Simulation summary

formula	space group	theory	mean electron effective mass [m_e]
NaInAs2O7	C2	r²SCAN	0.36
SrPdH₄	Immm	r²SCAN	0.48